* α-cristobalite SiO2(101) with 4.9 single silanols per nm², band of the bend of OH bonded to Si (mixed with the Si-O stretch of O bonded to Mg and Si; one mode per cell) at the reacting site after the step O-SiMe3* + MgCp2 → O-Mg(C5H5)* + Si(C5H5)Me3 (earlier: SiMe3(NMe2) binds at O-H and loses NMe2 as HNMe2), 1.6 nm² cell: r2SCAN+rVV10 (remark: not checked against measurements; the product may have lower forms) infrared intensity (per cell, field normal to the surface) 1.2 km/mol
* gaseous BiOF, name: fluorooxobismuth: binary-encounter-Bethe (BEB) theory on G0W0 levels//ωB97X-D3(BJ) (remark: this method missed its lab check) peak total electron-impact ionization cross section 7.27 Å²
* InAlP2 (P-4m2), interstitial Ni, with the pure elements as reservoirs: HSE06 (remark: a lower state may be missing; a hybrid suits this metal reservoir poorly; not checked against measurements) formation energy with Fermi level in mid gap 0.87 eV, most stable charge with Fermi level in mid gap 0.00 e, formation energy with Fermi level at valence band top (charge +1) -0.18 eV, formation energy with Fermi level at valence band top (charge 0) 0.87 eV
* clean InN(0001) with a 2×2 In-adatom reconstruction, reaction GeH4(g) → GeH3* + H* (dissociative adsorption; GeH3 goes to the In rest atom and H to the In adatom) at an adatom and the nearest rest atom (bare In and bare In), 1.30 nm² slab cell: HSE06-D3(BJ)//r2SCAN+rVV10 (remark: r2SCAN+rVV10 missed its lab check on barriers; its electronic state is in doubt; the path was followed in a higher electronic state; the surface has already gained unpaired spins) activation barrier (from the adsorbed state) 0.65 eV, overall barrier (largest rise from any state to a later one) 0.65 eV